Simulation summary

At the r2SCAN level, ScZr2Sb2 (P4/mbm) shows a DOS at the Fermi level of 0.51 per eV per atom.
At the r2SCAN+rVV10 level, monoclinic CuNiMnTe3 (P21/m) shows a DOS at the Fermi level of 0.43 per eV per atom.
At the r2SCAN level, tetragonal Mo2Fe5SiB2 (P4/mbm) shows a DOS at the Fermi level of 0.60 per eV per atom.
According to r2SCAN, HfZrNi2Pd2In2 (P-4m2) has a DOS at the Fermi level of 0.67 per eV per atom.
According to r2SCAN+rVV10, Sr2SeBr2F (Ibam) has a DOS at the Fermi level of 0.17 per eV per atom.
At the r2SCAN level, hexagonal LuPdZn (P-62m) shows a DOS at the Fermi level of 0.66 per eV per atom.
At the r2SCAN level, tetragonal NiIr3 (P4/mmm) shows a DOS at the Fermi level of 0.95 per eV per atom.
At the r2SCAN level, Hf4AuC3 (P63/mmc) shows a DOS at the Fermi level of 0.46 per eV per atom.
According to r2SCAN, orthorhombic TiWB (Fmmm) has a DOS at the Fermi level of 0.60 per eV per atom.
At the r2SCAN level, tetragonal NiPd9Cu2 (P4/mmm) shows a DOS at the Fermi level of 1.06 per eV per atom.
According to r2SCAN, rhombohedral MgCuAu4Al2 (R-3m) has a DOS at the Fermi level of 0.24 per eV per atom.
According to r2SCAN, orthorhombic MgAu14Sn (Amm2) has a DOS at the Fermi level of 0.30 per eV per atom.